Calculated properties

Q: What does r²SCAN give for the chromium indium carbide Cr2InC (P6_3/mmc, no. 194) (remark: doubtful: the run may have ended in a false, metastable or unconverged electronic or spin state)?
A: The volume is 13.0 Å³ per atom.

Task: estimate the LDA result for ClCsF6 (R-3m, no. 166).
Answer: formation energy -1.51 eV per atom